First-principles data

Calculations on wurtzite MgO with 8 Be for Mg in 16 formula units (one quasi-random cell, stress-free) with DFT-LDA (remark: not checked against measurements; the rock-salt cell is probably only metastable; the rock-salt cell is far from its ideal form; the wurtzite cell's phonons weren't tested) yield an energy relative to the rock-salt phase of -53.0 meV per formula unit.